Computed values

- reactant-complex minimum on the gas-phase potential energy surface for the silylation ScBr3 + SiH2Cl2 → Sc(SiHCl2)Br2 + HBr, total electron spin 0: PBE0-D3(BJ)//ωB97X-D3(BJ) (remark: not checked against measurements) enthalpy at 298 K relative to the separated reactants -69.1 kJ/mol
- the reactant complex of the gas-phase reaction HfCpCl3 + Si(OCH3)(OSiH3)3 → Hf(OSi(OSiH3)3)CpCl2 + CH3Cl, singlet; second reactant: a molecular model of a methoxy group; surface modeled: silica: PW6B95-D3(BJ)//ωB97X-D3(BJ) (remark: not checked against measurements) enthalpy at 298 K relative to the separated reactants -82.1 kJ/mol
- reactant complex of the gas-phase ligand exchange Ni(CH2CHCH2)Cp + AlH3 → NiHCp + AlH2(CH2CHCH2), total electron spin 0: PW6B95-D3(BJ)//ωB97X-D3(BJ) (remark: not checked against measurements) enthalpy at 298 K relative to the separated reactants -82.2 kJ/mol
- an intermediate of the gas-phase ligand exchange MoF6 + Al(CH3)2Cl → MoClF5 + Al(CH3)2F, singlet, with both the old and the new bonds: PW6B95-D3(BJ)//ωB97X-D3(BJ) (remark: not checked against measurements) enthalpy at 298 K relative to the separated reactants -42.4 kJ/mol
- intermediate of the gas-phase ligand exchange Nb((CH3)3CN)(N(CH3)2)3 + SiH2Cl2 → Nb((CH3)3CN)(N(CH3)2)2Cl + SiH2ClN(CH3)2, singlet, both breaking and forming bonds present, off the reaction path: ωB97M-V//ωB97X-D3(BJ) (remark: not checked against measurements) enthalpy at 298 K relative to the separated reactants -44.8 kJ/mol
- an intermediate of the gas-phase ligand exchange ZnCl2 + AlH(CH3)2 → ZnHCl + Al(CH3)2Cl, singlet, with both the old and the new bonds: PBE0-D3(BJ)//ωB97X-D3(BJ) (remark: not checked against measurements) enthalpy at 298 K relative to the separated reactants -137.0 kJ/mol
- reactant complex of the gas-phase reaction MoO2Br2 + Si(OH)2(OSiH3)2 → MoO2(OSi(OH)(OSiH3)2)Br + HBr, singlet; second reactant: a molecular model of a geminal silanol; surface modeled: silica: r2SCAN-D4//ωB97X-D3(BJ) (remark: not checked against measurements) enthalpy at 298 K relative to the separated reactants -40.0 kJ/mol
- the reactant complex of the gas-phase ligand exchange Ni(CH2CHCH2)Cp + AlH(CH3)2 → NiHCp + Al(CH2CHCH2)(CH3)2, singlet: ωB97M-V//ωB97X-D3(BJ) (remark: not checked against measurements) enthalpy at 298 K relative to the separated reactants -76.6 kJ/mol
- reactant complex for gas-phase abstraction from MoO2Cl2 by SiCl3 to give MoO2Cl and SiCl4, doublet state: PW6B95-D3(BJ)//ωB97X-D3(BJ) (remark: not checked against measurements) enthalpy at 298 K relative to the separated reactants -14.4 kJ/mol
- reactant complex of the gas-phase oxygen transfer PtCl2(CO) + N2O → PtOCl2(CO) + N2, total electron spin 0: PW6B95-D3(BJ)//ωB97X-D3(BJ) (remark: not checked against measurements; strong spin-orbit coupling is left out) enthalpy at 298 K relative to the separated reactants -56.8 kJ/mol
- reactant complex of the gas-phase ligand exchange Mo(CH2CHCH2)Cp(CO)2 + AlCl3 → Mo(CH2CHCH2)Cl(CO)2 + AlCpCl2, total electron spin 0: PW6B95-D3(BJ)//ωB97X-D3(BJ) (remark: not checked against measurements) enthalpy at 298 K relative to the separated reactants -105.5 kJ/mol
- post-reaction complex for the gas-phase silyl transfer MoCl4 + Si2H6 → Mo(SiH3)Cl3 + SiH3Cl, spin multiplicity 3: PBE0-D3(BJ)//ωB97X-D3(BJ) (remark: not checked against measurements) enthalpy at 298 K relative to the separated reactants -9.9 kJ/mol
- exit-channel complex of the gas-phase InF3 + AlH3 → InHF2 + AlH2F ligand exchange, total electron spin 0: r2SCAN-D4//ωB97X-D3(BJ) (remark: not checked against measurements) enthalpy at 298 K relative to the separated reactants -385.5 kJ/mol
- an intermediate of the gas-phase reaction Si(OCH3)3(CH2CH2CH3) + Si(NH2)4 → Si(NH2)(OCH3)2(CH2CH2CH3) + Si(NH2)3(OCH3), singlet, with both the old and the new bonds; second reactant: a molecular model of an amino group; surface modeled: silicon nitride: r2SCAN-D4//ωB97X-D3(BJ) (remark: not checked against measurements) enthalpy at 298 K relative to the separated reactants 44.4 kJ/mol
- an intermediate of the gas-phase ligand exchange AlH(CH3)2 + Zn(C2H5)2 → Al(C2H5)(CH3)2 + ZnH(C2H5), singlet, with both the old and the new bonds: PBE0-D3(BJ)//ωB97X-D3(BJ) (remark: not checked against measurements) enthalpy at 298 K relative to the separated reactants -93.4 kJ/mol
- the product complex of the gas-phase ligand exchange Rh(acac)3 + BH3 → RhH(acac)2 + BH2OC(CH3)(CHC(CH3)(O)), singlet; acac: acetylacetonate: r2SCAN-D4//ωB97X-D3(BJ) (remark: not checked against measurements) enthalpy at 298 K relative to the separated reactants -140.6 kJ/mol